DFT results

## Y6Zn5Sn [Cmmm]
r²SCAN results
field gradient Vzz (Sn): -2.23 ×10²¹ V/m²
field gradient's asymmetry (Sn): 0.55

## Pt<sub>3</sub>Ga [#140]
r²SCAN results
reflectance (450 nm): 62 %
reflectance (550 nm): 61 %
reflectance (633 nm): 59 %
reflectance (650 nm): 58 %

## lithium aluminum layered double hydroxide chloride (LiAl<sub>2</sub>(OH)<sub>6</sub>Cl) [#193]
r2SCAN+rVV10 results
gap slope with pressure: 69.4 meV/GPa
calculated gap slope with log volume: -3.34 eV
hydrostatic bulk modulus: 48.2 GPa

## Rb2HgZnF6 [Fm-3m]
r2SCAN shifted to the HSE06 gap results
onset of direct absorption at 10 per μm: 5.91 eV
direct absorption at 589 nm: 0.00 per μm
efficiency of an ideal solar cell 0.5 μm thick by direct absorption: 0.0 %

## CeMgN2 [Pnma]
r²SCAN results
volume: 13.1 Å³/atom

## AgZnF3 [Cmcm]
r2SCAN shifted to the HSE06 gap results
onset of direct absorption at 1 per μm: 4.28 eV
calculated onset above band gap: 0.75 eV
onset of direct absorption at 10 per μm: 6.22 eV
direct absorption at 589 nm: 0.00 per μm
efficiency of an ideal solar cell 0.5 μm thick by direct absorption: 0.0 %

## Au6GaBi [P4/mmm]
r²SCAN results
states at Fermi level with spin-orbit coupling: 0.31 per eV per atom

## Rh4PtB2 [Ima2]
r²SCAN results
states at the Fermi level per eV per atom of its element (Rh 4d): 1.43
states at the Fermi level per eV per atom of its element (Pt 5d): 0.78
states at the Fermi level per eV per atom of its element (B 2p): 0.081

## Sn<sub>3</sub>SbTe<sub>2</sub> [#107], 121Sb Mössbauer spectroscopy
r2SCAN+rVV10 results
isomer shift against InSb (Sb): -1.15 mm/s
quadrupole coupling (Sb): 4.73 mm/s
field gradient Vzz (Sb): -10.8 ×10²¹ V/m²
field gradient's asymmetry (Sb): 0.00

## MgIrSb [#62]
r²SCAN results
reflectance (450 nm): 45 %
reflectance (550 nm): 44 %
reflectance (633 nm): 44 %
reflectance (650 nm): 47 %

## Y<sub>2</sub>Ni<sub>2</sub>Ir<sub>2</sub>P<sub>3</sub> [#119]
r²SCAN results
electrons per atom (filled shells, P 3p): 3.7
band centre from the Fermi level (filled shells, P 3p): -5.03 eV

## Ba<sub>3</sub>Pt<sub>2</sub>Ga<sub>2</sub> [#71]
r²SCAN results
field gradient Vzz (Ga): 4.58 ×10²¹ V/m²
field gradient's asymmetry (Ga): 0.10
quadrupole coupling size (Ga): 18.9 MHz
highest NQR line (Ga): 9.49 MHz